Computed values

Task: estimate the r2SCAN+rVV10 result for Rb2Au2TiS4 [P42/mcm].
Answer: electric field gradient (EFG) Vzz at gold nuclei -11.0 ×10²¹ V/m² and gold electric field gradient (EFG) asymmetry parameter 0.25

Q: What does hybrid DFT (HSE06) give for FrNpF6 [R-3]?
A: The calculated band gap Eg is 3.56 eV.

Q: What does r2SCAN with spin–orbit coupling give for Ti2FeCo [P4/mmm]?
A: The orbital moment μL of Ti for spins parallel to the c axis is -0.015 μB, the orbital moment μL of Fe for spins parallel to the c axis is 0.024 μB, the mL(Ti) with spins along the a direction is -0.015 μB and the mL(Fe) with spins along the a direction is 0.024 μB.

Q: What does r2SCAN+rVV10 give for Cs4AgAuSb2 [C2/m]?
A: The electric field gradient (EFG) Vzz at gold nuclei is -49.6 ×10²¹ V/m², the gold electric field gradient (EFG) asymmetry parameter is 0.08, the abs(CQ) for Au is 656 MHz and the highest ν_NQR(Au) is 328 MHz.

Task: estimate the hybrid DFT (HSE06) result for the (Hf_Ga + V_O) complex in monoclinic gallium oxide.
Answer: pair binding energy for EF at the CBM (positive means attraction) -0.56 eV and pair binding energy for neutral defects (positive means attraction) -0.56 eV

Q: What does r2SCAN+rVV10 shifted to the HSE06 gap give for Rb₂CuMnS₄ [Fddd, no. 70]?
A: The photon energy at which the direct absorption coefficient reaches 10 μm⁻¹ is 1.09 eV.

Q: What does r2SCAN with HSE06 band edges give for La_Ba in palmierite-type barium orthovanadate (6c position, (x, y, z) = (0, 0, 0.21), growth chemical potentials minimizing the defect's E_form) (remark: further charges may be stable)?
A: The defect formation energy of the +1 charge state for EF at the valence band edge is -3.26 eV and the defect formation energy of the 0 charge state for EF at the valence band edge is 0.96 eV.

Task: estimate the r2SCAN+rVV10 result for Fd-3m ZnAl2O4(111) on P63/mmc LiNbO2(0001).
Answer: work per unit area to separate the interface into two free surfaces 2.80 J m⁻² and potential step due to the interface dipole 4.08 eV

Q: What does DFT (r2SCAN) give for AlGaSb₂ (110) with a La₄Rh₃ overlayer?
A: The specific interface energy γi is -0.88 J m⁻².

Q: What does r2SCAN+rVV10 shifted to the HSE06 gap give for C₃₆H₂₆S₄ [P1̄, no. 2]?
A: The direct-transition absorption coefficient α(589 nm) is 27 per μm.

Task: estimate the r2SCAN with spin–orbit coupling result for FeCu₄ [R3̄m, no. 166].
Answer: orbital moment μL of Fe for spins parallel to the c axis 0.060 μB and mL(Fe) with spins along the a direction 0.046 μB

Q: What does DFT (r2SCAN) give for MgIn₄ [P4/mmm, no. 123]?
A: The E_hull is 20 meV atom⁻¹.